Within DD-PBE0, Lu1 Na1 Po2 in R$\bar{3}$m is found to have a calculated bandgap of 1.68 eV.
Within HSE06, Cl2 Cu3 I1 N1 in Pm is found to have a calculated bandgap of 0.00 eV.
Within vdW-DF2, In1 Na1 S2 in R$\bar{3}$m is found to have a calculated bandgap of 1.33 eV. As measured, In1 Na1 S2 (R-3m) has a band gap of 2.3 eV.
alpha-beryllium sulfate was studied in r²SCAN, where its calculated bandgap equals 7.91 eV.
Within MN15, Pb2 S3 Sn1 in Immm is found to have a calculated bandgap of 1.58 eV.
TiCuAl2 in R3m was studied in HISS, where its calculated bandgap equals 0.00 eV.
VPd2Au in P4/mmm was studied in PBEsol+SOC, where its calculated bandgap equals 0.00 eV.
Within TASK, Ag1 O2 Y1 in P6$_3$/mmc is found to have a calculated bandgap of 2.31 eV.
Within PBEsol, Ca1 N1 P1 in P2$_1$/m (on the lattice of CaAsN) is found to have a calculated bandgap of 0.00 eV.
Ni2 Pt1 Si4 in R$\bar{3}$m (at 3 GPa) was studied in OFR2, where its calculated bandgap equals 0.00 eV.
Within LDA, cobalt metaphosphate in P$\bar{3}$1m (on the lattice of CoAs2O6) is found to have a calculated bandgap of 0.00 eV.
Within PBEsol+DMFT, Al2 Ru1 Zr1 in F$\bar{4}$3m is found to have a calculated bandgap of 0.32 eV.